Si:Bi (Fd-3m, 3.12 at.% substitutional, N_Bi = 1.5×10²¹ cm⁻³) (periodic array of neutral dopants, at the undoped r2SCAN lattice, no spin-orbit coupling) was studied in LAK on r²SCAN geometries (remark: not checked against measurements), where its electron Fermi energy (E_F − E_c) from the unperturbed host band structure at the same carrier concentration equals 0.341 eV and its DOS at the Fermi level in the rigid-band approximation (undoped host, same electron density) equals 8.1e+21 per eV per cm³. Within LAK on r²SCAN geometries, GaAs (F-43m) at a substitutional Sn doping level of 8.1×10²⁰ cm⁻³ (Ga-site dopant fraction x = 3.7%) (periodic array of neutral dopants, at the undoped r2SCAN lattice, no spin-orbit coupling) (remark: not checked against measurements; the sampled k-points may miss some valleys) is found to have a penetration of the Fermi level into the conduction band of the impurity-free host with as many electrons in a uniform positive background of 0.617 eV. InAs (F-43m) at a substitutional S doping level of 2.8×10²⁰ cm⁻³ (As-site dopant fraction x = 1.56%) (periodic array of neutral dopants, at the undoped r2SCAN+rVV10 lattice, no spin-orbit coupling) was studied in TASK on r²SCAN geometries (remark: not checked against measurements; the sampled k-points may miss some valleys), where its penetration of the Fermi level into the conduction band of the impurity-free host with as many electrons in a uniform positive background equals 1.133 eV. Within HSE06 on r²SCAN geometries, P6_3mc ZnO with a substitutional Ge_Zn concentration of 8.8×10²⁰ cm⁻³ (2.08% of Zn sites) (periodic array of neutral dopants, at the undoped r2SCAN lattice, no spin-orbit coupling) (remark: not checked against measurements) is found to have a penetration of the Fermi level into the conduction band of the impurity-free host with as many electrons in a uniform positive background of 1.507 eV. Within HSE06 on r²SCAN geometries, P63mc ZnO containing 1.2×10²¹ cm⁻³ of Ge_Zn substitutional defects (2.78% of Zn sites) (periodic array of neutral dopants, at the undoped r2SCAN lattice, no spin-orbit coupling) (remark: not checked against measurements) is found to have a penetration of the Fermi level into the conduction band of the impurity-free host with as many electrons in a uniform positive background of 1.751 eV. Within LAK on r²SCAN geometries, InP (F-43m) at a substitutional Se doping level of 3.1×10²⁰ cm⁻³ (P-site dopant fraction x = 1.56%) (periodic array of neutral dopants, at the undoped r2SCAN+rVV10 lattice, no spin-orbit coupling) (remark: not checked against measurements) is found to have an electron Fermi energy (E_F − E_c) from the unperturbed host band structure at the same carrier concentration of 0.729 eV and a DOS at the Fermi level in the rigid-band approximation (undoped host, same electron density) of 2.4e+21 per eV per cm³. Within TASK on r²SCAN geometries, P63mc ZnO containing 2.6×10²¹ cm⁻³ of F_O substitutional defects (6.25% of O sites) (periodic array of neutral dopants, at the undoped r2SCAN lattice, no spin-orbit coupling) (remark: not checked against measurements) is found to have a penetration of the Fermi level into the conduction band of the impurity-free host with as many electrons in a uniform positive background of 1.741 eV. Within LAK on r²SCAN geometries, InGaZnO4 (R3m) with Sc on 25% of the Zn sites (3.1×10²¹ cm⁻³) (crystal with Ga and Zn in separate layers, periodic array of neutral dopants, at the undoped r2SCAN lattice, no spin-orbit coupling) (remark: not checked against measurements) is found to have a penetration of the Fermi level into the conduction band of the impurity-free host with as many electrons in a uniform positive background of 1.961 eV. F-doped InGaZnO4 (R3m, 2.78% of O sites substituted, 1.4×10²¹ cm⁻³) (crystal with Ga and Zn in separate layers, periodic array of neutral dopants, site beside 1 Ga and 3 Zn, at the undoped r2SCAN lattice, site symmetry m, no spin-orbit coupling) was studied in r²SCAN (remark: not checked against measurements; another form is close in energy, and other methods may prefer it), where its penetration of the Fermi level into the conduction band of the impurity-free host with as many electrons in a uniform positive background equals 1.344 eV. Within HSE06 on r²SCAN geometries, In2O3 (Ia-3) with Si on 3.12% of the In sites (9.5×10²⁰ cm⁻³) (periodic array of neutral dopants, site beside 6 O, at the undoped r2SCAN lattice, site symmetry -3, no spin-orbit coupling) (remark: not checked against measurements; another form is close in energy, and other methods may prefer it) is found to have an electron Fermi energy (E_F − E_c) from the unperturbed host band structure at the same carrier concentration of 1.201 eV and a DOS at the Fermi level in the rigid-band approximation (undoped host, same electron density) of 1.5e+21 per eV per cm³. SiC (polytype 4H, P63mc) with 7.6×10²⁰ cm⁻³ of P impurities at 1.56% occupancy of the Si sublattice (periodic array of neutral dopants, site beside 4 C (quasi-cubic), at the undoped r2SCAN lattice, site symmetry 3m, no spin-orbit coupling) was studied in TASK on r²SCAN geometries (remark: not checked against measurements; another form is close in energy, and other methods may prefer it), where its Fermi level position with respect to the conduction band edge (E_F − E_c) equals 0.311 eV. Zr-doped InGaZnO4 (R3m, 11.1% of Zn sites substituted, 1.4×10²¹ cm⁻³) (crystal with Ga and Zn in separate layers, periodic array of neutral dopants, at the undoped r2SCAN lattice, no spin-orbit coupling) was studied in r²SCAN (remark: not checked against measurements), where its electron Fermi energy (E_F − E_c) from the unperturbed host band structure at the same carrier concentration equals 1.875 eV and its DOS at the Fermi level in the rigid-band approximation (undoped host, same electron density) equals 3.1e+21 per eV per cm³. Within LAK on r²SCAN geometries, InAs (F-43m) at a substitutional Sn doping level of 5.6×10²⁰ cm⁻³ (In-site dopant fraction x = 3.12%) (periodic array of neutral dopants, at the undoped r2SCAN+rVV10 lattice, no spin-orbit coupling) (remark: not checked against measurements; the sampled k-points may miss some valleys) is found to have a penetration of the Fermi level into the conduction band of the impurity-free host with as many electrons in a uniform positive background of 1.182 eV. Within TASK on r²SCAN geometries, GaN (P63mc) with Se on 2.78% of the N sites (1.2×10²¹ cm⁻³) (periodic array of neutral dopants, at the undoped r2SCAN lattice, no spin-orbit coupling) (remark: not checked against measurements) is found to have an electron Fermi energy (E_F − E_c) from the unperturbed host band structure at the same carrier concentration of 1.325 eV and a DOS at the Fermi level in the rigid-band approximation (undoped host, same electron density) of 2e+21 per eV per cm³. Within r²SCAN, SiC (polytype 4H, P63mc) with 7.6×10²⁰ cm⁻³ of P impurities at 1.56% occupancy of the C sublattice (periodic array of neutral dopants, site beside 4 Si (hexagonal), at the undoped r2SCAN lattice, site symmetry 3m, no spin-orbit coupling) (remark: not checked against measurements; another form is close in energy, and other methods may prefer it) is found to have a Fermi level position with respect to the conduction band edge (E_F − E_c) of 0.301 eV. Within LAK on r²SCAN geometries, SnO2:Sb (P42/mnm, 2.08% of Sn sites, [Sb] = 5.7×10²⁰ cm⁻³) (periodic array of neutral dopants, at the undoped r2SCAN lattice, no spin-orbit coupling) (remark: not checked against measurements) is found to have a penetration of the Fermi level into the conduction band of the impurity-free host with as many electrons in a uniform positive background of 0.862 eV.